DFT results

## L10-ordered MnGa, +2% uniaxial strain along [110]
PET-OMat-S (machine-learned potential) results
remark: not the ground state; doubtful: it relaxed to a cell whose proportions differ from the given one's by over 8%
strain-induced change in total energy: 1.873 meV atom⁻¹
axial stress under uniaxial loading (tensile positive): 2.239 GPa

## InAlPBi (P3m1)
r2SCAN meta-GGA results
bulk modulus B0: 54 GPa

## CsKPdSi2 (cesium potassium palladium silicide) (P3m1), on the lattice of CsRbPdSi2
LMBJ results
remark: doubtful
hole eff. mass (directional harmonic avg.): 0.705 m_e

## chalcopyrite ZnGeP2 (I-42d)
GAM results
hole eff. mass (directional harmonic avg.): 0.265 m_e
measured: hole mass 0.5 m_e (chalcopyrite)

## intermetallic MnPt7 (I4/mmm), +1.5% uniaxial strain along [110]
LDA (VWN) results
theoretical bandgap energy: 0.0 eV

## LaPdSi2 (lanthanum palladium silicide) (Cmcm), +2.25% biaxial strain in the (001) plane
CHGNet 0.3.0 (machine-learned potential) results
average volume per atom: 20 Å³ per atom

## Si2C3 (C2/m), +2% uniaxial strain along [100]
GFN1-xTB (tight binding) results
theoretical lowest direct bandgap: 1.657 eV

## intermetallic WCo5PtAl (Amm2)
PBEsol+DMFT results
largest long-lived d-shell local moment in the paramagnetic state: 0.350 μ_B
maximum instantaneous local moment of a d shell: 1.494 μ_B
ratio of the quasiparticle effective mass to the band mass: 1.562

## KNaCdSnS4 (I-4), I-4 order with 33% unlike pairs
PBE0 results
remark: doubtful: it includes the strain energy of another functional's geometry
energy difference ΔE with respect to the I-4 arrangement having 100% dissimilar-atom pairs: 123.1 meV atom⁻¹

## Sr2Ta2O7 (strontium tantalum oxide) (C2/m)
SevenNet-0 (machine-learned potential) results
modulus of rigidity (Hill average): 24.36 GPa
VRH-averaged elastic modulus E: 66.32 GPa
Poisson's ratio from the Hill-averaged bulk and shear moduli: 0.361
longitudinal acoustic velocity (polycrystalline average): 4.577 km s⁻¹
transverse sound velocity vt of the polycrystalline aggregate: 2.133 km s⁻¹
Debye temperature from elastic constants: 271.4 K

## stannite Cu2ZnSiTe4 (I-42m), +3% biaxial strain in the (110) plane, other dimensions held
HSE06 hybrid DFT results
mean nearest-neighbor separation: 2.607 Å
distance from tellurium to the closest atom in its first coordination shell: 2.570 Å
longest center-to-vertex distance in the Te coordination polyhedron: 2.768 Å

## intermetallic Ag12Bi3Sn (P4/mmm)
BLYP results
remark: doubtful: it includes the strain energy of another functional's geometry
formation energy from the elements: 0.2 eV per atom

## SrTl2P2 (strontium thallium phosphide) (P63/mmc)
r2SCAN meta-GGA results
ρ: 6.644 g/cm³
mean nearest-neighbor separation: 2.786 Å
unit-cell parameter a: 4.229 Å
cell parameter along the c axis: 18.02 Å
Tl-site bond length averaged over the 4 nearest neighbours: 2.745 Å

## ordered In0.5Sc0.5N (Pmc21)
PET-OMAD-S (machine-learned potential) results
wavenumber of the lowest-lying optical phonon at the Brillouin zone centre (negative if imaginary): 77.02 cm-1

## intermetallic Y3Co3Sn (Cmcm)
DFT (PBEsol) results
transverse sound velocity vt of the polycrystalline aggregate: 2.245 km s⁻¹
Debye temperature from elastic constants: 280.3 K

## ordered Ba5N2Se0.5S1.5 (P1)
GW (G0W0 from r2SCAN) results
theoretical lowest direct bandgap: 1.103 eV

## WNb2Mo4 (R3m)
HSE06 hybrid DFT results
theoretical bandgap energy: 0.0 eV

## In4Ga3P6Sb (R3m)
PET-OMat-S (machine-learned potential) results
average volume per atom: 25 Å³ per atom

## YCrFeCoC (Pmmm), -4.5% biaxial strain in the (001) plane
DFT-LDA results
remark: doubtful
strain-induced change in total energy: 71.74 meV atom⁻¹
half-trace of the in-plane stress tensor (compression negative): -22.80 GPa

## CO2 (Pa-3), at 1.5 GPa
evGW0@PBEsol results
theoretical bandgap energy: 11.1 eV

## D022 NbAl3
r2SCAN meta-GGA results
average volume per atom: 16 Å³ per atom

## Cu3Al2InSe6 (C2)
PET-OMat-S+D3(BJ) (machine-learned potential) results
formation energy from the elements: -0.4 eV per atom

## AlHBrI (P-3m1)
HSE06+D3(BJ) results
average volume per atom: 19 Å³ per atom

## LaYO3 (R-3), +1.5% biaxial strain in the (11-20) plane
PET-MAD-S 1.6 (machine-learned potential) results
strain-induced change in total energy: 3.757 meV atom⁻¹
half-trace of the in-plane stress tensor (compression negative): 2.460 GPa